DFT results

Task: estimate the RPBE on r2SCAN+rVV10 geometries result for a shorted FeCAP made of (001)-oriented Pca21 Hf0.5Zr0.5O2 and Mo(110) electrodes (8 cation monolayers, ordered alloy, bcc Mo adapted to the film's in-plane lattice, sharp single-domain model, polarization taken relative to cubic fluorite, top interface with all outermost cations substituted by V and 1/2 additional O per outermost cation, polarization pointing from the top interface toward the bottom) (remark: not checked against measurements; sensitive to spin).
Answer: out-of-plane electric field in the film (negative if it opposes the polarization) -3.9 MV/cm

Task: estimate the r2SCAN+rVV10 result for a short-circuited CoSi2(001)/Hf0.5Zr0.5O2(001)/CoSi2(001) capacitor with a ferroelectric Pca2_1 film and Co-terminated electrodes (thickness 8 cation planes, ordered alloy, CoSi2 (fluorite structure) strained to the film, abrupt single-domain model, P relative to cubic fluorite) (remark: not checked against measurements; the electrode is strained by up to 5.1%).
Answer: out-of-plane electric field in the film (negative if it opposes the polarization) 9.1 MV/cm

Q: What does self-consistent HSE06 on r2SCAN+rVV10 geometries give for a shorted FeCAP made of (001)-oriented Pca21 Hf0.5Zr0.5O2 and Re(0001) electrodes (d = 8 cation planes, ordered cation sublattice, hcp Re strained to be commensurate with the film, one domain, abrupt junctions, P referred to the cubic fluorite parent phase) (remark: not checked against measurements; the electrode is strained by up to 5.5%; a hybrid is unreliable in the metal)?
A: The out-of-plane electric field in the film (negative if it opposes the polarization) is 5.8 MV/cm.

Task: estimate the r2SCAN+rVV10 result for a shorted capacitor of polar (Pca21) Hf0.5Zr0.5O2 (001) on Ti-ended TiN(111) and under Ta(110) (8 cation planes thick, ordered alloy, rock-salt TiN and bcc Ta strained to fit the film, abrupt single-domain model, polarization counted from cubic fluorite, polarized away from the top interface) (remark: not checked against measurements; the film became distorted at an interface).
Answer: out-of-plane electric field in the film (negative if it opposes the polarization) -3.7 MV/cm

Q: What does PBEsol on r2SCAN+rVV10 geometries give for a short-circuited Au(001)/PbZr0.5Ti0.5O3(001)/Au(001) capacitor with a tetragonal P4mm film (16 cation planes thick, ending in (Zr,Ti)O2 below and PbO above, ordered alloy, fcc Au strained to fit the film, abrupt single-domain model, polarized away from the top interface) (remark: not checked against measurements; sensitive to the k-mesh)?
A: The out-of-plane electric field in the film (negative if it opposes the polarization) is -4.9 MV/cm.

Task: estimate the RPBE on r2SCAN+rVV10 geometries result for the Mo(110)/w-Al0.67Sc0.33N(0001)/Mo(110) capacitor in short circuit (8 cation planes thick, ordered alloy with zigzag chains of the rarer cation, bcc Mo strained to fit the film, abrupt single-domain model, with Al in place of all the outermost cations at its top interface, polarized away from the top interface) (remark: not checked against measurements).
Answer: out-of-plane electric field in the film (negative if it opposes the polarization) 2.6 MV/cm

Task: estimate the r2SCAN+rVV10 result for a ferroelectric o-phase (Pca21) Hf0.5Zr0.5O2 (001) layer between two grounded Ti-terminated TiN (111) contacts (monodomain ordered-alloy film 8 cation layers thick, rock-salt TiN strained into registry with it, atomically sharp interfaces, cubic fluorite taken as zero polarization, O added to the top interface at 1/2 per outermost cation, Pup state (toward the top electrode)) (remark: not checked against measurements).
Answer: out-of-plane electric field in the film (negative if it opposes the polarization) -2.2 MV/cm

Task: estimate the r2SCAN+rVV10 result for a shorted capacitor of tetragonal (P42/nmc) ZrO2 (100) between N-ended TiN(111) electrodes (8 cation planes thick, clamped to the polar phase's lattice, pseudocubic indices, fourfold axis in the plane along the polar phase's long axis, rock-salt TiN strained to fit the film, abrupt single-domain model) (remark: not checked against measurements; an electrode reconstructed).
Answer: out-of-plane electric field in the film (magnitude) 0.0 MV/cm